r2SCAN predicts that β-phase Ga2O3 (C2/m) at a doping level of 1.6×10²¹ cm⁻³ (Se substituting for 4.17% of the Ga atoms) (periodically repeated neutral dopants, site with 4 O neighbors and point symmetry m, r2SCAN lattice constants of the pristine host, no SOC) (remark: not checked against measurements; another form is close in energy, and other methods may prefer it) has a shift of the lowest majority-spin VBM-derived level upon doping of -0.073 eV, a majority-spin spectral weight of the lowest VBM sublevel of 9 %, a doping-induced energy shift of the second-lowest VBM sublevel, majority spin of 0.021 eV and a spectral weight of the next-to-lowest majority-spin level formed by the splitting of the top of the valence band of 74 %. TASK on r²SCAN+rVV10 geometries predicts that 2H-MoTe2 (P63/mmc) with As on 6.25% of the Te sites (1.6×10²¹ cm⁻³) (bulk layered crystal, periodic array of neutral dopants, at the undoped r2SCAN+rVV10 lattice, no spin-orbit coupling) (remark: not checked against measurements; its carriers are neither clearly free nor bound; the valence band edge is ill-defined) has a shift of the lowest VBM sublevel (doped − undoped) of -0.398 eV, a share of the valence-band-edge spectral weight in the lowest split level of 34 %, an Ev(doped) − Ev(undoped) for the second-lowest sublevel of the split edge of 0.455 eV and a spectral weight of the second-lowest sublevel of the split valence band edge of 59 %. TASK on r²SCAN geometries predicts that 4H-SiC (space group P6₃mc) in which Be replaces 2.78% of the C atoms (1.3×10²¹ cm⁻³) (periodic supercell, dopant charge state q = 0, k site next to 4 Si, undoped r2SCAN cell parameters, site point group 3m, SOC not included) (remark: not checked against measurements; another form is close in energy, and other methods may prefer it; the valence band edge is ill-defined) has a shift of the lowest majority-spin VBM-derived level upon doping of -0.182 eV, a majority-spin spectral weight of the lowest VBM sublevel of 68 %, a doping-induced energy shift of the second-lowest VBM sublevel, majority spin of 0.914 eV and a spectral weight of the next-to-lowest majority-spin level formed by the splitting of the top of the valence band of 27 %. LAK on r²SCAN geometries gives Ga-substituted Si3Ge (P-4m2, 0.521% of Si atoms replaced, dopant density 1.9×10²⁰ cm⁻³) (ordered-alloy crystal, periodically repeated neutral dopant, C2v site next to 2 Si and 2 Ge, fixed undoped r2SCAN cell, no spin–orbit coupling) (remark: not checked against measurements; another form is close in energy, and other methods may prefer it) a shift of the lowest VBM sublevel (doped − undoped) of -0.228 eV, a share of the valence-band-edge spectral weight in the lowest split level of 9 %, an Ev(doped) − Ev(undoped) for the second-lowest sublevel of the split edge of 0.054 eV and a spectral weight of the second-lowest sublevel of the split valence band edge of 90 %. TASK on r²SCAN geometries gives cubic BN (F-43m) containing 1.3×10²¹ cm⁻³ substitutional C on B sites (1.56% site fraction) (neutral dopant in a 3m configuration, repeated periodically, cell clamped at the dopant-free r2SCAN lattice, SO coupling ignored) (remark: not checked against measurements) a change in energy with doping of the lowest level split from the top of the valence band, for minority spin of -0.439 eV, a lowest Ev sublevel spectral weight (minority spin) of 13 %, an energy of the second-lowest minority-spin VBM-derived level relative to the undoped VBM of -0.025 eV, a minority-spin spectral weight carried by the second-lowest level arising from the splitting of the valence band maximum (VBM) of 66 %, a doping-induced shift of the third-lowest split valence-band-edge level in the minority-spin channel of 0.392 eV and a spectral weight of the third-lowest split valence-band-edge level in the minority-spin channel of 20 %. LAK on r²SCAN geometries predicts that tungsten-doped cubic-phase SrTiO3 (Pm-3m) (W on 3.7% of Ti sites, 6.2×10²⁰ W atoms per cm³) (periodic neutral impurities, r2SCAN lattice of the undoped host, spin-orbit coupling neglected) (remark: not checked against measurements) has a shift of the lowest VBM sublevel (doped − undoped) of -0.206 eV, a share of the valence-band-edge spectral weight in the lowest split level of 15 %, an Ev(doped) − Ev(undoped) for the second-lowest sublevel of the split edge of -0.049 eV and a spectral weight of the second-lowest sublevel of the split valence band edge of 84 %. TASK on r²SCAN+rVV10 geometries gives W-site-doped 2H-WSe2 (P63/mmc) with an atomic ratio Hf/(W + Hf) of 4.17% (6.7×10²⁰ cm⁻³) (layered bulk, neutral dopants in a periodic supercell, undoped r2SCAN+rVV10 lattice parameters, without SOC) (remark: not checked against measurements; its carriers are neither clearly free nor bound; the valence band edge is ill-defined) a shift of the lowest VBM sublevel (doped − undoped) of -0.543 eV, a share of the valence-band-edge spectral weight in the lowest split level of 14 %, an Ev(doped) − Ev(undoped) for the second-lowest sublevel of the split edge of 0.153 eV and a spectral weight of the second-lowest sublevel of the split valence band edge of 84 %. HSE06 on r²SCAN geometries predicts that selenium-doped In2O3 (Ia-3) with [Se_O] = 1.9×10²¹ cm⁻³ (4.17% of that sublattice) (periodic neutral impurities, r2SCAN lattice of the undoped host, spin-orbit coupling neglected) (remark: not checked against measurements) has a shift of the lowest VBM sublevel (doped − undoped) of -0.141 eV, a share of the valence-band-edge spectral weight in the lowest split level of 20 %, an Ev(doped) − Ev(undoped) for the second-lowest sublevel of the split edge of -0.018 eV and a spectral weight of the second-lowest sublevel of the split valence band edge of 62 %.